Computed values

[rev-vdW-DF2] Ba6InGaO10 in I-42m (remark: doubtful: it includes the strain energy of another functional's geometry): E_mix (ref. Ba3GaO5 and Ba3InO5, both I4/mcm) = 7.730 meV per atom